First-principles data

F on O's site in θ-Al2O3 (C2/m) (in its lowest form at each charge) was studied in r²SCAN (remark: not checked against measurements), where its relaxation volume ΔV_rel of the +1 charge state, Fermi energy at the valence band edge equals 1.3 Å^3, its relaxation volume (charge state +1, electron reservoir at the CBM) equals 8.5 Å^3, its biaxial strain coefficient of the formation energy ((001) plane, tensile strain positive) in charge state +1, Fermi energy at the valence-band maximum equals -21 meV/% and its formation energy strain slope, uniaxial tension ∥ [100], q = +1, E_F − E_VBM = 0 equals 12 meV/%.